DFT results

* the reaction Ru(dmbd)(CO)3* → Ru(CO)3* + dmbd* on Ru(0001) precovered with 7.5 NH per nm², 1.59 nm² cell, dmbd: 2,3-dimethylbutadiene: rev-vdW-DF2 (remark: this method missed its lab check on clean surfaces' barriers; a ligand is bound by another atom than usual; the layer has a lower arrangement that the search missed; a lower path may have been missed; only an estimate, as no saddle converged) intrinsic activation energy of the surface step, from the adsorbed reactant 1.28 eV